La2Zn3Sn3 (Pmmm) by r²SCAN => shear modulus μ 27.6 GPa, Young's modulus 71.1 GPa, Poisson's ratio ν 0.29, theoretical density 7.00 g cm⁻³, modulus of hydrostatic compression 54.7 GPa, universal anisotropy factor AU 0.53
Fr2AmO4 (I4/mmm) by r²SCAN => valence-band separation Ev1 − Ev2 within the VBM spin channel 0.15 eV
CaNbO3 (R3c) by r²SCAN => volume 12.4 Å³ per atom
TlDyCdCl6 (P-31c) by r2SCAN+rVV10 => m* of holes parallel to the (001) plane 1.9 m₀, effective hole mass along the crystallographic c axis 0.88 m₀
LaPtZnGe2 (P4/nmm) by r²SCAN => elastic stiffness C11 162 GPa, elastic stiffness C12 64.3 GPa, elastic stiffness C13 79.0 GPa, elastic stiffness C33 149 GPa, elastic stiffness C44 51.6 GPa, elastic stiffness C66 41.2 GPa
Cs2Zn3O4 (Ibam) by r²SCAN => average Cs Bader charge 0.82 e, average Zn Bader charge 1.20 e, average O Bader charge -1.31 e
LiFeMoO4Cl (P21/m) by r2SCAN+U shifted to the HSE06 gap => long-wavelength index of refraction 1.96, optical dielectric constant 3.86, index of refraction at 589 nm 2.03, zero-frequency electronic birefringence Δn(0) 0.061, birefringence (λ = 589 nm) 0.096, Abbe no. 16
Rb2U2TiSe6 (C2/m) by r2SCAN+rVV10 => U-projected spin moment magnitude from a calculation with spin-orbit coupling 2.12 μ_B, Ti-projected spin moment magnitude from a calculation with spin-orbit coupling 1.08 μ_B, net spin moment with SOC 5.78 μB per formula unit
Ba2SnTe2Se2 (P21/m) by r2SCAN+rVV10 shifted to the HSE06 gap => computed absorption edge offset above Eg 0.30 eV, photon energy at which the direct absorption coefficient reaches 10 μm⁻¹ 2.50 eV, direct contribution to the absorption coefficient at 589 nm 1.3 per μm, ideal PCE at 0.5 μm absorber thickness (direct transitions only) 20.7 %
SrZrNi10 (Pmmm) by r²SCAN => plasma frequency ωp 3.67 eV, √⟨v_F²⟩ 3.01 ×10⁵ m/s, product of electrical resistivity ρ and carrier mean free path λ 12.7 ×10⁻¹⁶ Ω m², minimum plasma frequency 3.11 eV, largest principal value of ωp 4.17 eV, product of bulk resistivity and mean free path (ρ0λ) along the optimal axis 9.88 ×10⁻¹⁶ Ω m²
Mg2AgAu9 (P4/mmm) by r²SCAN => L* (CIELAB colour) 85, a* (CIELAB colour) 10, CIE 1976 b* coordinate 15, chroma C* 18
Ag5Al4 (P-1) by r²SCAN => shear modulus μ 45.1 GPa, Young's modulus 118 GPa, Poisson's ratio ν 0.31, theoretical density 7.28 g cm⁻³, modulus of hydrostatic compression 106 GPa, universal anisotropy factor AU 0.29
Pd4AuAs (C2/m) by r²SCAN => N_4d(EF) of Pd in states/(eV·Pd atom) 0.32, N_5d(EF) of Au in states/(eV·Au atom) 0.096, N_4s(EF) of As in states/(eV·As atom) 0.071, N_4p(EF) of As in states/(eV·As atom) 0.40
Mg2NiPt (I4/mmm) by r²SCAN => L* (CIELAB colour) 82, a* (CIELAB colour) 2, CIE 1976 b* coordinate 2, chroma C* 3
Sc3IrIn3Ge2 (P-62m) by r²SCAN => elastic stiffness C11 168 GPa, elastic stiffness C12 66.6 GPa, elastic stiffness C13 64.1 GPa, elastic stiffness C33 163 GPa, elastic stiffness C44 66.5 GPa
KNpCl5 (C2/c) by r2SCAN+U => volume 34.7 Å³ per atom